Calculated properties

With DFT (r2SCAN), we obtain for CaY3S4 [Pmmm] an absorption cross section per particle volume (C_abs/V) for a small sphere immersed in water, 400 to 700 nm of 53 μm²/μm³ and an absorption cross section per particle volume (C_abs/V) for a small sphere immersed in water, 700 to 1350 nm of 5.3 μm²/μm³.

Calculations on C12H16Br2O2 [P-1] with r²SCAN+rVV10 yield a computed minimum direct band gap of 3.56 eV.

Calculations on SrPd₆SiAs₃ [P6̄m2, no. 187] with DFT (r2SCAN) yield a reflectivity (450 nm) of 47 %, a reflectivity (550 nm) of 53 %, a reflectivity (633 nm) of 56 % and a reflectivity (650 nm) of 57 %.

With r²SCAN+rVV10, we obtain for FrSnSe2S [P-1] a computed minimum direct band gap of 1.78 eV, a computed fundamental gap including spin–orbit effects of 1.49 eV and a computed E_g^dir (with SOC) of 1.77 eV.

With DFT (r2SCAN), we obtain for Zr₂TaIr₃ [Immm, no. 71] an imaginary part of the interband dielectric function at 0.5 eV of 34, an imaginary part of the interband dielectric function at 0.75 eV of 27, an imaginary part of the interband dielectric function at 1 eV of 26, an imaginary part of the interband dielectric function at 1.25 eV of 21, an imaginary part of the interband dielectric function at 1.5 eV of 19 and an imaginary part of the interband dielectric function at 2 eV of 22.

Calculations on Ag₆AtCl₅ [C2/m, no. 12] with r²SCAN+SOC yield a VB spin splitting of 0.00 meV, a valence-band linear Rashba/Dresselhaus spin-splitting coefficient of 0.00 eV Å, a spin splitting of the conduction band of 0.00 meV and a coefficient α of the linear-in-k spin splitting in the conduction band of 0.00 eV Å.

Calculations on C32H24Br4N8O10Zn [P-1] with r²SCAN+rVV10 yield an electron occupation of the 3d subshell per zinc atom of 10, a barycentre of the filled part of the Zn 3d band referenced to the valence band edge E_v of -4.01 eV, an electron occupation of the 2p subshell per carbon atom of 2.5, a barycentre of the filled part of the C 2p band referenced to the valence band edge E_v of -5.06 eV, an electron occupation of the 2p subshell per oxygen atom of 4.7 and a barycentre of the filled part of the O 2p band referenced to the valence band edge E_v of -4.11 eV.

With r²SCAN+U+rVV10, we obtain for K₃NaVCl₆ [R3̄c, no. 167] a Na quadrupolar coupling constant C_Q (absolute value) of 1.49 MHz, a max. NQR freq. (Na) of 0.745 MHz, an electric field gradient V_zz at V of -0.128 ×10²¹ V/m², a vanadium electric field gradient (EFG) asymmetry parameter of 0.00, a V quadrupolar coupling constant C_Q (absolute value) of 0.161 MHz and a max. NQR freq. (V) of 0.035 MHz.

Calculations on Cu₃F₈ [P2₁/c, no. 14] with DFT (r2SCAN) yield a depth of the opposite-spin VBM below the overall VBM of 0.23 eV and a spin splitting between the conduction band edges of 1.30 eV.

Calculations on BaRhIrB2 [I-4m2] with DFT (r2SCAN) yield a D(E_F) with spin-orbit interaction of 0.21 per eV per atom.

Calculations on Mn₂FeAlC [P4/mmm, no. 123] with DFT (r2SCAN) yield a ρλ figure of merit along the worst transport axis of 30.8 ×10⁻¹⁶ Ω m².

With DFT (r2SCAN), we obtain for La₃(SeO₃)₄F [P6₃mc, no. 186] an electron occupation of the 2p subshell per oxygen atom of 4.8, a barycentre of the filled part of the O 2p band referenced to the valence band edge E_v of -2.11 eV, an electron occupation of the 2p subshell per fluorine atom of 5.5 and a barycentre of the filled part of the F 2p band referenced to the valence band edge E_v of -3.41 eV.